Compound & Space group & Functional & Remark & Result \\
\hline
Ga$_{7}$P$_{3}$Bi$_{3}$Sb & R3m & PBEsol & - & enthalpy of formation -0.06 eV per atom \\
Se & P3$_{1}$21 & LDA (VWN) & doubtful: it includes the strain energy of another functional's geometry & ΔE relative to C2/c -132.2 meV atom⁻¹ \\